{"compound": "PbIn2CaBr6", "space_group": "R3", "system": "+3% uniaxial deformation along [0001]", "method": "sX-LDA", "computed bandgap [eV]": 3.39}